At the HSE06 level, Hf7TiO16 (P-1) shows a magnetic moment per atom of 0.0 Bohr magnetons per atom.
According to r2SCAN, Mg32MnRh31Si32 (Cm, #8) (remark: the magnetic order is undecided) has a magnetic moment per atom of 0.0 Bohr magnetons per atom.